bixbyite gallium sesquioxide, at 3 GPa; optB88-vdW; computed E_g (direct): 2.824 eV; vs experiment: Ga2O3 (β, C2/m) at ambient pressure: smallest direct gap 4.9 eV (ARPES)
N6NbTa4V (P-6); r2SCAN (remark: doubtful); ρ_ab (phonon-limited, 300 K): 27.32 uOhm cm; e-ph resistivity at 300 K (I ∥ c): 29.71 uOhm cm; e-ph coupling constant: 0.112; electronic mean free path at T = 300 K: 20.28 nm
stibnite-type bismuth sulphide, -2.4% uniaxial strain along [001]; rVV10 (remark: without LO-TO splitting); highest phonon wavenumber at q = 0 (without LO–TO splitting): 279 1/cm
CaGeHZn (P4/nmm), on the lattice of CaNiGeH; HSE06; N(E) within ~0.2 eV of E_F: 0.227 states/eV per atom